Q: What does transition-state theory on optB88-vdW//r²SCAN+rVV10 give for MoCl5 adsorbed on a full inhibitor layer of trimethoxy(phenyl)silane (bound by SiPh(OMe)3 + H* → SiC8H11O2* + CH4O; 1.8 per nm²) on amorphous Al₂O₃ surface bearing 7.2 OH groups per nm² (lateral cell area: 1.11 nm²) (remark: not checked against measurements; one patch of a glass that a learned potential made; the slab has a lower form; with estimated vibrations)?
A: The E_a(molecular desorption, 400 °C) in the Arrhenius rate law is 1.08 eV, the log10 k_des (k_des in s⁻¹) for desorption of the intact molecule at 250 °C is 7.8, the log10 k_des (k_des in s⁻¹) for desorption of the intact molecule at 400 °C is 10.1 and the log10 k_des (k_des in s⁻¹) for desorption of the intact molecule at 550 °C is 11.6.

Q: What does transition-state theory on rev-vdW-DF2//r²SCAN+rVV10 give for bis(1-dimethylamino-2-propoxo)nickel adsorbed on a full inhibitor layer of (dimethylamino)trimethylsilane (bound by SiMe3(NMe2) + H* → SiC3H9* + C2H7N; 0.7 per nm²) on SiOCH, modeled as methylated amorphous SiO₂ with 2.8 Si-CH₃ and 1.4 OH per nm² (lateral cell area: 1.45 nm²) (remark: not checked against measurements; one patch of a glass that a learned potential made; the slab may have a lower form; with estimated vibrations)?
A: The E_a(molecular desorption, 250 °C) in the Arrhenius rate law is 0.68 eV, the log10 k_des (k_des in s⁻¹) for desorption of the intact molecule at 150 °C is 10.9 and the log10 k_des (k_des in s⁻¹) for desorption of the intact molecule at 250 °C is 12.5.